With r²SCAN+D3(BJ), we obtain for Ge<sub>4</sub>As<sub>3</sub>PSe<sub>4</sub> (P1) an average bond length from P to its 3 closest atoms of 2.372 angstrom.
Calculations on BiP<sub>3</sub>S<sub>6</sub> (P2<sub>1</sub>/m) with r²SCAN+D3(BJ) yield an average bond length from P to its 3 closest atoms of 2.268 angstrom.